1. I-42d MgGeP2(101)/I-42d AgAlS2(101) interface, lattice match 2: r²SCAN+rVV10 ideal work of separation 1.06 J m⁻², interface dipole energy -0.89 eV
2. P4/mmm TiAl(101)/R3c BiAlO3(11-20) interface: r²SCAN+rVV10 (remark: this method failed a lab check: work of separation) work of separation W_sep 2.73 J m⁻²
3. Fd-3m C(110) on Cmcm MgTi2O5(001): r²SCAN+rVV10 work of separation W_sep 1.78 J m⁻², interface dipole potential 0.65 eV
4. Pca21 CoAsS(010) on P-4m2 AlGaAs2(001) [zincblende (100)]: r²SCAN+rVV10 work of separation W_sep 1.42 J m⁻²
5. I4/mmm Sr4P2O(001)/P3_121 GeO2(10-11) interface: r²SCAN+rVV10 work of separation W_sep 1.49 J m⁻², interface dipole potential -1.59 eV
6. I-42d MgGeAs2(101)/I-42d CuInSe2(101) interface, lattice match 2: r²SCAN+rVV10 ideal work of separation 0.81 J m⁻², interface dipole energy -0.12 eV
7. Fe(110) on Si3N4(10−10) (α-silicon nitride structure): r²SCAN+rVV10 (remark: this method failed its lab check) work of separation W_sep 2.52 J m⁻², Wad (capped at 2γ_metal) 2.52 J m⁻², contact angle 97 degrees
8. Au(001)/YAlO3(010) (orthorhombic perovskite type): r²SCAN+rVV10 (remark: this method failed a lab check: a work of adhesion's change between two substrates) work of separation W_sep 0.54 J m⁻², Wad (capped at 2γ_metal) 0.54 J m⁻², contact angle 128 degrees
9. Im-3m Ra(100) on I-42d SiO2(100): r²SCAN+rVV10 (remark: this method failed a lab check: work of separation) work of separation W_sep 1.59 J m⁻²
10. P-3m1 Co2AlSi2(0001)/Fd-3m Si(111) interface: r²SCAN+rVV10 (remark: this method failed a lab check: work of separation) work of separation W_sep 2.65 J m⁻²
11. I-42d SiO2(110)/Fddd InOF(011) interface: r²SCAN+rVV10 work of separation W_sep 1.10 J m⁻², interface dipole potential 0.90 eV
12. P63/mmc Tc(10-10) on Fd-3m ZnGa2O4(100): r²SCAN+rVV10 (remark: this method failed a lab check: work of separation) work of separation W_sep 2.20 J m⁻²
13. Fd-3m C(110) on F-43m TiNiSn(110): r²SCAN+rVV10 work of separation W_sep 4.47 J m⁻², interface dipole potential 1.41 eV
14. Fm-3m PbS(100) on R-3 Ba2BiSbO6(01-12): r²SCAN+rVV10 work of separation W_sep 1.03 J m⁻², interface dipole potential 0.25 eV
15. Co(0001)/C(0001) (graphite structure): r²SCAN+rVV10 (remark: this method failed its lab check) work of separation W_sep 0.50 J m⁻², Wad (capped at 2γ_metal) 0.50 J m⁻²; vs experiment: Co on C (graphite): work of adhesion 3.2 J/m² (1773 K, liquid metal, contact angle)
16. P4/mmm TiAl(101) on Cmc21 Si2N2O(100): r²SCAN+rVV10 (remark: this method failed a lab check: work of separation) work of separation W_sep 3.08 J m⁻²